DFT results

Calculations on the reaction SiH3Cl(g) → SiH2Cl* + H* (dissociative adsorption) at two neighbouring top atoms (bare Si and bare Si) on H-terminated Si(111) except at the reaction site (1.15 nm² cell) with r2SCAN+rVV10 (remark: this method missed its lab check on barriers) yield an Ea from the adsorbed state of 0.09 eV, a transition state energy with respect to the isolated reactants of -0.18 eV, a reverse activation barrier Ea(rev) of 2.35 eV and a ΔE‡_overall, largest rise from any state to a subsequent one of 0.09 eV.
With HSE06-D3(BJ)//r2SCAN+rVV10, we obtain for the reaction [C2H3O2]* + Ru(EtCp)(dmpd) → dmpd* + [C2H3O2]Ru(EtCp)* (Ru(EtCp)(dmpd) = (2,4-dimethylpentadienyl)(ethylcyclopentadienyl)ruthenium) at a full inhibitor layer of acetic acid (bound by AcOH + OH* → C2H3O2* + H2O; 3.4 per nm²) on amorphous SiO2 with 4.1 OH per 100 Å² of surface (1.45 nm² cell) (remark: not checked against measurements; a higher saddle may lie on the way; crowded by its periodic images; from a constrained structure, not a true saddle; one patch of a glass that a learned potential made; the slab has a lower form) an activation barrier relative to the adsorbed state of 3.16 eV.